anatase (titania), substitutional vanadium impurity at the Ti site, net spin 1 μB at charge 0 and 2 μB at charge -1 / r2SCAN + one-dimensional multiphonon theory with HSE06 coupling (remark: the host also self-traps holes; from an extrapolated curve; other routes probably dominate; depends on where the coupling is taken; such values missed their lab check badly, and real capture can be far faster) / σp (direct multiphonon, 300 K, q = -1) 2.4e-23 cm²
cleavage of the Ge–O bond by HCl in water for the Ge(SiH3)3-OH cluster model of SiGe, 3 further explicit waters, etchant at 1 mol/L, its parts already together, associative path / ωB97M-V/C-PCM//B3LYP-D4 (remark: this method missed its lab check) / effective activation Gibbs energy at 25 °C (maximum rise above the lowest preceding minimum, reactants included) 15.5 kJ mol⁻¹ / log10 of the pseudo-first-order Eyring rate constant per bond in s⁻¹ at 25 °C and 1 mol/L preassociated etchant 10.1
gas-phase oxidative addition Rh(C2H4)2(acac) + CH3OH → RhH(C2H4)2(CH3O)(acac), acac = pentane-2,4-dionate, acac: acetylacetonate / transition-state theory with Eckart tunneling on PW6B95-D3(BJ)//ωB97X-D3(BJ) (remark: the same calculation in ωB97M-V missed its lab check on rates; may be far slower at low pressure) / decadic logarithm of the reaction rate constant in cm³ per molecule per second at 100 °C in the high-pressure limit -37.7 / decadic logarithm of the reaction rate constant in cm³ per molecule per second at 200 °C in the high-pressure limit -32.9 / decadic logarithm of the reaction rate constant in cm³ per molecule per second at 300 °C in the high-pressure limit -29.6 / decadic logarithm of the reaction rate constant in cm³ per molecule per second at 400 °C in the high-pressure limit -27.3
MgZnO2 [#26], Ag_{Mg} defect, an ordered alloy / HSE06 (remark: less sure for a partly filled d or f shell; the host's gap may be too narrow) / (+1/0) donor level above the valence band 0.78 eV / (+1/0) donor level below the conduction band 3.08 eV / (0/-1) acceptor level above the valence band 1.73 eV / (0/-1) acceptor level below the conduction band 2.14 eV
Σ = 5 (310) symmetric tilt boundary about [001] in fcc copper decorated with substitutional scandium, one Sc atom per 0.20 nm² of boundary, pulled along its normal at 0 K with the lateral lattice held, 40-site bicrystal 3.6 Å across at its narrowest with boundaries 12 Å apart / r2SCAN / mean lateral stress at the highest normal stress, tension positive 11.9 GPa / boundary-plane shear stress at maximum normal stress 0.0 GPa
monoclinic zirconium dioxide [#14], Pb_{Zr} defect, charge +1, spin 1/2, about C1 symmetry, nucleus: Zr with 7 O at 2.08 to 2.23 Å, 2.08 Å from the atom with the most spin / DD-PBE0 on HSE06 geometries (remark: the isotropic part is numerically unsure by about 3 MHz; the isotropic part lacks core polarization) / isotropic component of the ⁹¹Zr hyperfine tensor 11.2 MHz
bare α-Al2O3(0001), ligand transfer O* + BF3 → O-BF2* + F*, which hands F to a top Al atom (originally bonded to 3 O), 1.37 nm² cell / ωB97M-V//r2SCAN+rVV10 (remark: not checked against measurements; other bonds change too) / reaction energy with the separated reactants as the zero of energy -2.51 eV
F-covered AlN(0001) (3 F per 4 topmost Al), surface Al atom (bonded to F and 3 N; 1.7 Å below the adsorbate-free surface's top heavy atom; one of 2 alike) beside reacted InMe3 (split into C2H6In (on Al and F) and CH3 (on Al)), coverage 1.00 per nm² / PBEsol ΔSCF on r2SCAN+rVV10 geometries (remark: its lab check passed, but had no case like this; the slab has an unscreened polarization field; the slab's own field lowers the top's lines by roughly 0.55 eV against the substrate's; other products may be lower) / Al 2p3/2 CLS relative to the substrate component -0.51 eV
rock salt GaN with Be on 8.33% of the cation sites and Ti on 8.33% of the cation sites, stress-free, one quasi-random Ga40Be4Ti4N48 cell / r2SCAN+rVV10 (remark: not checked against measurements) / lattice parameter a 4.208 angstrom
amorphous multicomponent oxide with In, Ga and Zn cations in a mole ratio of 5:1:6, Ga atom (neighbours O at 1.82, 1.85, 1.86 and 1.87 Å; nearest metal Zn at 2.94 Å), defect-free, quenched sample 7 / LAK ΔSCF on r2SCAN geometries (remark: not checked against measurements; a learned potential made the glass) / EB(Ga 2p) − ⟨EB(Ga 2p, defect-free film)⟩ -0.08 eV
single vanadium adatom supported on monolayer ZrS2 in the 1T phase / transition-state theory on PBEsol with r2SCAN+rVV10's prefactor (remark: the same calculation in r2SCAN+rVV10 missed its lab check on barriers) / adatom hop rate per path along the easy diffusion direction at 25 °C 1.6e-07 s⁻¹ / adatom hop rate per path along the easy diffusion direction at 100 °C 0.0014 s⁻¹ / adatom hop rate per path along the easy diffusion direction at 250 °C 41 s⁻¹ / adatom hop rate per path along the easy diffusion direction at 400 °C 12000 s⁻¹
ferroelectric o-phase (Pca21) ZrO2 (001) layer between two grounded Ti-terminated TiN (111) contacts, 8 cation planes thick, rock-salt TiN strained to fit the film, abrupt single-domain model, polarization counted from cubic fluorite, with 1/2 F added for each outermost cation at its top interface, polarized away from the top interface, at the interface that the polarization points away from / r2SCAN+rVV10 (remark: not checked against measurements) / distance between the film's outermost cation plane and the first electrode plane 2.83 angstrom / intralayer buckling of the electrode's 1st layer 0.20 angstrom / total Bader charge in the interface-side half of the electrode slab 7.56 e/nm² / mean Bader charge q_Bader of the film's outermost F -0.84 e / mean Bader charge q_Bader of the film's outermost O -1.41 e / maximum height of the film's F atoms above its outermost cation plane 1.45 angstrom
reaction TiCpCl3* → Ti(cyclo[CCHCHCHCH])Cl3* + H* on Si-terminated C54-TiSi2(111) precovered with 17.6 Ti per nm², 1.36 nm² cell / r2SCAN+rVV10//rev-vdW-DF2 (remark: the same calculation in rev-vdW-DF2 missed its lab check on clean surfaces' barriers; only an estimate, as no saddle converged; further bonds break past the saddle) / transition-state level on the energy profile, with the gas-phase reactant as zero -4.18 eV
palladium monosilicide [#62], MnP-type structure, axes b < a < c, in tension along [100], other stresses relaxed / r2SCAN (remark: past the first instability in r2SCAN) / interatomic distance for the most elongated Pd–Pd neighbor pair under 15% tensile strain 3.273 angstrom / interatomic distance for the most elongated Pd–Pd neighbor pair under 17.5% tensile strain 3.339 angstrom / interatomic distance for the most elongated Pd–Pd neighbor pair under 20% tensile strain 3.407 angstrom
the aqueous cleavage of the Si-O bond of Si(NH2)(OH)2-OSiH3 (a cluster model of silicon oxynitride) by H2PO4⁻, 3 further explicit waters, etchant at 1 mol/L, associative path / r2SCAN-D4/SMD//B3LYP-D4 (remark: this method missed its lab check; the change with temperature is unreliable; probably overstates the barrier, as another protonated group would leave first) / log10 of the Eyring rate constant per bond (s⁻¹) at 80 °C and 1 M etchant 2.4 / log10 of the Eyring rate constant per bond (s⁻¹) at 160 °C and 1 M etchant 4.2
wurtzite-structure AlN with 33.3% of its cation sites occupied by Y, (0001) film at -1% biaxial strain, one quasi-random Al32Y16N48 cell, lowest unconstrained path found for polarization reversal in 48 formula units / r2SCAN+rVV10 (remark: not checked against measurements) / switching barrier Eb 23.6 meV per formula unit
bare ruthenium (0001) substrate, band of the rock of CH3 bonded to N (mixed with the antisymmetric N-C stretch of CH3 bonded to N; the 2nd highest in wavenumber of 3 such; 6 modes per cell) at the reacting site after the step Ti(NMe2)4 → Ti(NMe2)3* + NMe2*, 1.0 nm² cell / r2SCAN+rVV10 (remark: such values missed their lab check in r2SCAN+rVV10; the product may have lower forms) / min. harmonic freq. in the band 1121 cm⁻¹ / harmonic wave number of the uppermost mode in the band 1142 cm⁻¹
gas-phase reaction Si(CH3)2(N(CH3)2)2 + Si(NH2)(OSiH3)3 → Si(CH3)2(NH2)(N(CH3)2) + Si(OSiH3)3(N(CH3)2), second reactant: a molecular model of an amino group on oxide; surface modeled: silicon oxynitride / transition-state theory with Eckart tunneling on r2SCAN-D4//ωB97X-D3(BJ) (remark: not checked against measurements; part of the path wasn't followed, so the barrier may be higher) / decadic logarithm of the reaction rate constant in cm³ per molecule per second at 100 °C in the high-pressure limit -34.1 / decadic logarithm of the reaction rate constant in cm³ per molecule per second at 200 °C in the high-pressure limit -31.1 / decadic logarithm of the reaction rate constant in cm³ per molecule per second at 300 °C in the high-pressure limit -29.1 / decadic logarithm of the reaction rate constant in cm³ per molecule per second at 400 °C in the high-pressure limit -27.6
N_Sc in ScSi(010) (Sc termination, depth 2.6 Å), axes c < a < b, N relaxes off the site / r2SCAN+rVV10 on rescaled rev-vdW-DF2 geometries (remark: the same calculation in rev-vdW-DF2 missed its lab check on pure metals; reference state: run without spin, though it may be magnetic; reference state: metastable, as the impurity lies lower away from the site) / solute segregation energy (zero at the corresponding site 4.8 Å deep, negative where this site is more stable) -0.32 eV
clean (0001) surface of Co, reaction Co(C5H5)(CO)* → Co(C5H5)* + CO* (further dissociation; following CoCp(CO)2 → Co(C5H5)(CO)* + CO*; the grafted Co is bonded to four Co of the surface), 0.84 nm² cell / rev-vdW-DF2//r2SCAN+rVV10 (remark: not checked against measurements) / energy change of the reaction 0.23 eV / reaction energy for forming the product at the most favorable site found 0.20 eV
a-InZnO (In:Zn = 1:3), O atom (neighbours Zn at 1.92 Å (which has 4 O), Zn at 1.94 Å (4 O), In at 2.08 Å (5 O), Zn at 2.08 Å (4 O); 2.96 Å from the defect) at an O vacancy holding one H (charge +1; as H on metal; the missing O was bonded to 1 In and 3 Zn; nearest metals Zn at 1.8 Å, In at 2.1 Å, Zn at 2.5 Å, Zn at 2.6 Å and Zn at 2.9 Å) / HSE06 on r2SCAN geometries (remark: such values missed their lab check; a learned potential made the glass) / nuclear quadrupole coupling constant C_Q of ¹⁷O -3.31 MHz / EFG asymmetry parameter η 0.34
Br/GaAs(110) with 11.8 Br atoms nm⁻² adsorbed on the originally clean surface, 1.35 nm² cell / r2SCAN+rVV10 (remark: a rebuilt layer, which a real surface needn't reach; this method missed its lab check on level shifts) / HOMO level of the slab's upper half relative to vacuum -6.38 eV / lowest unoccupied state in the upper half of the slab, referenced to the vacuum level -4.45 eV
Si(CH3)2(OH)–OSi(OH)3 + H2F3⁻(aq) (Si–O cleavage, low-k SiCOH cluster model), 3 further explicit waters, etchant at 1 mol/L, an alternative to the lowest path found, associative path / ωB97M-V/SMD//B3LYP-D4 (remark: this method missed its lab check) / effective activation Gibbs energy at 25 °C (maximum rise above the lowest preceding minimum, reactants included) 69.3 kJ mol⁻¹
CH3* → CH2* + H* on CH3-precovered Rh(211) (7.5 CH3/nm²), 1.07 nm² cell / harmonic transition-state theory on RPBE//rev-vdW-DF2 (remark: an adsorbed state may be short-lived; the layer rearranges into a higher form than its reference, and a lower one may exist) / common logarithm of the rate constant of the back reaction in s⁻¹ per site, at 300 °C and unit coverages 8.4